DFT results

With r2SCAN, we obtain for an O atom (bonded to 2 In and 2 Zn at 2.05 to 2.21 Å) in amorphous InGaZnO4 of low density (4.75 g/cm³) (defect-free, quenched sample 4) (remark: such values missed their lab check; a learned potential made the glass) a ¹⁷O quadrupole coupling constant (C_Q) of 2.39 MHz and an electric field gradient asymmetry parameter of 0.78.